Computed values

## gas-phase DEA channel Fe(PF3)2 + e⁻ → Fe(PF3)⁻ + PF3
ωB97M-V//ωB97X-D3(BJ) results
remark: not checked against measurements
thermochemical threshold energy at 0 K: -0.02 eV